| Formula | Case | Method | Remark | Result |
|---|---|---|---|---|
| Si(110), with one H on each top Si atom | tricarbonyl(2,3-dimethylbutadiene)ruthenium adsorbed, 1.25 nm² cell | r2SCAN+rVV10 | - | minimum adsorbate–surface H–H distance 2.30 Å |
| SiO₂ (amorphous, dried, strained exposed Si, 1.4 free OH/nm²) | tetrakis(dimethylamido)hafnium adsorbed on a full inhibitor layer of aniline (bound by aniline → C6H6N* + H*; 1.4 per nm²), slab cell with a surface area of 1.45 nm² | transition-state theory on r2SCAN+rVV10 | not checked against measurements; one patch of a glass that a learned potential made; the slab has a lower form; with estimated vibrations | Arrhenius Ea for molecular desorption at 250 °C 1.77 eV; log10 of the rate constant for non-dissociative desorption in s⁻¹ at 150 °C 1.2; log10 of the rate constant for non-dissociative desorption in s⁻¹ at 250 °C 5.2; log10 of the rate constant for non-dissociative desorption in s⁻¹ at 350 °C 7.9 |
| amorphous MoO₃ with an OH density of 4.1 nm⁻², as a model of native Mo oxide | reaction C6H11* + H2 → C6H12 + H* at a full inhibitor layer of 3-hexyne (bound by hexyne + H* → C6H11*; 2.7 per nm²), slab cell with a surface area of 1.46 nm² | rev-vdW-DF2//r2SCAN+rVV10 | r2SCAN+rVV10 missed its lab check on layers' densities and losses; one patch of a glass that a learned potential made | ETS − EIS, with the adsorbed state as initial state (IS) 1.75 eV; ETS relative to the separated reactants 1.65 eV; ΔE, separated reactants → separated products -0.05 eV |
| clean Ru(0001) | bis(cyclopentadienyl)ruthenium adsorbed on a full inhibitor layer of ethanol (bound by EtOH → C2H5O* + ½ H2; 5.7 per nm²), slab cell with a surface area of 1.57 nm² | transition-state theory on optB88-vdW//r2SCAN+rVV10 | not checked against measurements; with estimated vibrations | Arrhenius Ea for molecular desorption at 250 °C 0.54 eV; log10 of the rate constant for non-dissociative desorption in s⁻¹ at 150 °C 9.9; log10 of the rate constant for non-dissociative desorption in s⁻¹ at 250 °C 11.1; log10 of the rate constant for non-dissociative desorption in s⁻¹ at 350 °C 11.9 |
| clean W(110) | reaction Al(iBu)3 → C12H26Al* + H* (by C-H scission; Al(iBu)3 = triisobutylaluminium) at a full inhibitor layer of aniline (bound by aniline → C6H6N* + ½ H2; 2.7 per nm²), 1.48 nm² surface unit cell, gas-phase pressure of 10 Pa | transition-state theory on rev-vdW-DF2//r2SCAN+rVV10 | not checked against measurements; with estimated vibrations | log10 of the first-order rate constant for reaction of the adsorbed species, in s⁻¹, at 250 °C -3.2 |
| clean Co(0001) | reaction Ru(tmm)(CO)3 → C7H5O3Ru* + H* (by C-H scission; Ru(tmm)(CO)3 = tricarbonyl(trimethylenemethane)ruthenium) at a full inhibitor layer of butanal (bound by butanal → C4H7O* + ½ H2; 6.1 per nm²), 1.47 nm² surface unit cell, gas-phase pressure of 10 Pa | transition-state theory on optB88-vdW//r2SCAN+rVV10 | not checked against measurements; a structure isn't fully relaxed; from a constrained structure, not a true saddle; the final products' energy is unknown; the inhibitors move aside, over an unknown barrier; with estimated vibrations | log10 of the net rate per site in s⁻¹ at 150 °C, ignoring competing reactions -50.9; log10 of the net rate per site in s⁻¹ at 250 °C, ignoring competing reactions -41.5; log10 of the net rate per site in s⁻¹ at 350 °C, ignoring competing reactions -35.0 |
| clean TiN(100) | reaction Mo(cht)(CO)3 → C10H7MoO3* + H* (by C-H scission, on the surface's metal atoms; Mo(cht)(CO)3 = tricarbonyl(cycloheptatriene)molybdenum) at a full inhibitor layer of 3-hexyne (bound by hexyne → C6H9* + ½ H2; 2.8 per nm²), less one molecule per cell,, 1.78 nm² surface unit cell, gas-phase pressure of 10 Pa | transition-state theory on rev-vdW-DF2//r2SCAN+rVV10 | not checked against measurements; from a constrained structure, not a true saddle; its electronic state is in doubt; other bonds change too; with estimated vibrations | Arrhenius activation energy referenced to the adsorbed state at 250 °C 1.52 eV; log10 of the first-order rate constant for reaction of the adsorbed species, in s⁻¹, at 250 °C -1.5 |
| bare Cu(111) | reaction HfCl4 → HfCl3* + Cl* at a full inhibitor layer of phenylphosphonic acid (bound by PhPO3H2 → PC6H6O3* + ½ H2; 4.7 per nm²), less one molecule per cell,, 1.48 nm² cell, gas at 10 Pa | transition-state theory on rev-vdW-DF2//r2SCAN+rVV10 | not checked against measurements; from a constrained structure, not a true saddle; the inhibitors move aside, over an unknown barrier; the rate leaves out the wait in a deeper state, so may be far too fast; the top may be a constrained point on the way into the layer; with estimated vibrations | log10 of the first-order rate constant for reaction of the adsorbed species, in s⁻¹, at 250 °C 7.5 |
| a-HfO₂ (6.7 OH/nm²) | tricarbonyl(trimethylenemethane)ruthenium adsorbed on a full inhibitor layer of ethanol (bound by EtOH + OH* → C2H5O* + H2O; 5.9 per nm²), slab cell with a surface area of 1.19 nm² | ωB97M-V//r2SCAN+rVV10 | not checked against measurements; one patch of a glass that a learned potential made | non-dissociative adsorption energy (negative if bound) -0.65 eV |
| a-Al₂O₃ (7.2 OH/nm²) | reaction MoCl5 → MoCl4* + Cl* at a full inhibitor layer of pinacolborane (bound by HBpin + H* → BC6H12O2* + H2; 2.7 per nm²), less one molecule per cell,, 1.11 nm² surface unit cell, gas-phase pressure of 10 Pa | transition-state theory on HSE06-D3(BJ)//r2SCAN+rVV10 | not checked against measurements; from a constrained structure, not a true saddle; one patch of a glass that a learned potential made; the product can fall back, so it assumes a further step that takes 1 s; the slab has a lower form; with estimated vibrations | log10 of the net rate per site in s⁻¹ at 250 °C, ignoring competing reactions -7.3; log10 of the net rate per site in s⁻¹ at 400 °C, ignoring competing reactions -8.8; log10 of the net rate per site in s⁻¹ at 550 °C, ignoring competing reactions -9.7 |
| wurtzite-structure (B4) CoO(0001) with 5.7 bridging OH per nm², standing in for the native oxide of cobalt | reaction C6H11O* + H2 → C6H12O + H* at a full inhibitor layer of 3-hexyne (bound by hexyne + H* → C6H11*; 2.8 per nm²), 1.40 nm² surface unit cell, gas-phase pressure of 10 Pa | transition-state theory on rev-vdW-DF2//r2SCAN+rVV10 | r2SCAN+rVV10 missed its lab check on layers' densities and losses; this method nearly closes the oxide's gap | log10 of the net rate per site in s⁻¹ at 150 °C, ignoring competing reactions -9.4; log10 of the net rate per site in s⁻¹ at 250 °C, ignoring competing reactions -6.7; log10 of the net rate per site in s⁻¹ at 350 °C, ignoring competing reactions -5.2; log10 of the net rate per site in s⁻¹ at 450 °C, ignoring competing reactions -4.2 |
| β-Si3N4(0001) with 6.0 Cl and 6.0 NH per nm² | tricarbonyl(trimethylenemethane)ruthenium adsorbed, 1.50 nm² cell, gas at 10 Pa | transition-state theory on ωB97M-V//r2SCAN+rVV10 | not checked against measurements | lg θeq for molecular adsorption at 250 °C, with no reactions considered -9.7 |
| Mo(110), with half a layer of O in threefold hollows (2×1) | reaction HfCp(NMe2)3 → C11H22HfN3* + H* (by C-H scission, on the surface's metal atoms; HfCp(NMe2)3 = (cyclopentadienyl)tris(dimethylamido)hafnium), 1.12 nm² cell | r2SCAN+rVV10 | this method missed its lab check on barriers; a lower path may exist; crowded by its periodic images; other bonds change too | ETS − EIS, with the adsorbed state as initial state (IS) 0.78 eV |
| hydroxylated m-ZrO₂(1̄11) with 4.5 bridging OH/nm² | reaction Zr(NMe2)4 → Zr(NMe2)3* + NMe2* (Zr(NMe2)4 = tetrakis(dimethylamido)zirconium) at a full inhibitor layer of acetylacetone (enol) (bound by Hacac + OH* → C5H7O2* + H2O; 3.0 per nm²), 1.33 nm² surface unit cell, gas-phase pressure of 10 Pa | transition-state theory on optB88-vdW//r2SCAN+rVV10 | not checked against measurements; from a constrained structure, not a true saddle; with estimated vibrations | log10 of the first-order rate constant for reaction of the adsorbed species, in s⁻¹, at 250 °C -31.8 |
| amorphous WO₃ surface bearing 4.1 OH groups per square nanometer, a model of the native oxide on W metal | reaction O-H* + MoCl5 → O-MoCl4* + HCl at a full inhibitor layer of trimethoxy(propyl)silane (bound by Si(nPr)(OMe)3 + H* → SiC5H13O2* + CH4O; 2.0 per nm²), slab cell with a surface area of 1.46 nm² | rev-vdW-DF2//r2SCAN+rVV10 | not checked against measurements; a surface atom is drawn up, over an unknown barrier; one patch of a glass that a learned potential made | E(adsorbed products) − E(separated reactants) -0.31 eV; ΔE, separated reactants → separated products 0.38 eV |
| hydroxylated rutile SnO₂(110) surface, terminal OH density 4.7 nm⁻² and bridging OH density 4.7 nm⁻² | reaction O-[C3H9Si]* + MoCl5 → O-MoCl4* + [C3H9Si]Cl at a full inhibitor layer of (dimethylamino)trimethylsilane (bound by SiMe3(NMe2) + H* → SiC3H9* + C2H7N; 2.3 per nm²), slab cell with a surface area of 1.29 nm² | optB88-vdW//r2SCAN+rVV10 | not checked against measurements; from a constrained structure, not a true saddle; sensitive to the slab's thickness | ETS relative to the separated reactants 2.71 eV; ETS − EIS, with the adsorbed state as initial state (IS) 3.21 eV |
| clean TiSi₂(001) with the C54 structure | reaction Hf(MeCp)2Me2 → Hf(MeCp)2Me* + Me* (Hf(MeCp)2Me2 = dimethylbis(methylcyclopentadienyl)hafnium), 1.57 nm² surface unit cell, gas-phase pressure of 10 Pa | transition-state theory on rev-vdW-DF2//r2SCAN+rVV10 | this method missed its lab check on sticking probabilities; its electronic state is in doubt; other bonds change too; the saddle may be that of another motion; the slab has a lower form | log10 of the reverse rate constant in s⁻¹ at 250 °C 4.4 |
| Ge(100)-(2×1) with two H per dimer, one on each dimer atom | reaction Ge-H* + PH2(tBu) → Ge-tBu* + PH3 (PH2(tBu) = (tert-butyl)phosphine), 1.28 nm² surface unit cell, gas-phase pressure of 10 Pa | transition-state theory on HSE06-D3(BJ)//r2SCAN+rVV10 | r2SCAN+rVV10 missed its lab check on sticking probabilities; from a constrained structure, not a true saddle; with estimated vibrations | log10 of the net rate per site in s⁻¹ at 150 °C, ignoring competing reactions -20.1; log10 of the net rate per site in s⁻¹ at 250 °C, ignoring competing reactions -16.3; log10 of the net rate per site in s⁻¹ at 350 °C, ignoring competing reactions -13.7; log10 of the net rate per site in s⁻¹ at 450 °C, ignoring competing reactions -11.8 |
| bare Rh(111) | reaction Hf(NMe2)4 → C8H23HfN4* + H* (by C-H scission; Hf(NMe2)4 = tetrakis(dimethylamido)hafnium) at a full inhibitor layer of (dimethylamino)trimethylsilane (bound by SiMe3(NMe2) → SiC5H14N* + ½ H2; 2.0 per nm²), 0.99 nm² cell | r2SCAN+rVV10 | r2SCAN+rVV10's magnetism here may be an artefact | C–H distance between the reacting atoms in the transition state 1.60 Å; H–Rh distance between the reacting atoms in the transition state 1.66 Å; C–Rh distance between the reacting atoms in the transition state 2.37 Å |
| non-crystalline RuO₂ skin on Ru(0001) carrying 3.8 OH groups per nm² (native oxide of ruthenium, modelled) | tricarbonyl(trimethylenemethane)ruthenium adsorbed on a full inhibitor layer of butylphosphonic acid (bound by BuPO3H2 + OH* → PC4H10O3* + H2O; 3.8 per nm²), slab cell with a surface area of 1.57 nm² | r2SCAN+rVV10 | one patch of a glass that a learned potential made | d(H_mol···O_inh), shortest 2.29 Å; vertical position of the precursor's Ru atom relative to the topmost non-hydrogen atom of the unperturbed layer, positive above 1.1 Å; net charge of the adsorbed molecule by Bader charge analysis -0.01 e |
| bare TaN(100), cubic phase, distorted | full inhibitor layer of aniline (bound by aniline → C6H6N* + ½ H2), supercell area 1.54 nm², surface density 3.9 molecules per nm² | r2SCAN+rVV10 | its electronic state is in doubt | average N-Ta bond length to the surface 2.26 Å; average C-Ta bond length to the surface 2.25 Å; mean Bader charge of the largest adsorbed fragment of a molecule -0.57 e; change in the cell's dipole moment from the uninhibited surface (positive if its positive end points outward) 0.50 e Å |